Task: estimate the PET-MAD-S 1.6 (machine-learned potential) result for GaPbTi4 (#187).
Answer: incompressibility 108 GPa

Task: estimate the PBEsol result for InOTi3 (#65).
Answer: incompressibility 138 GPa